{"compound": "HoSF", "space_group": "P4/nmm", "system": "holes", "method": "HSE06", "maximum PF/τ at 300 K [×10¹⁰ W/(m K² s)]": 16, "maximum PF/τ at 600 K [×10¹⁰ W/(m K² s)]": 34, "maximum PF/τ at 900 K [×10¹⁰ W/(m K² s)]": 53}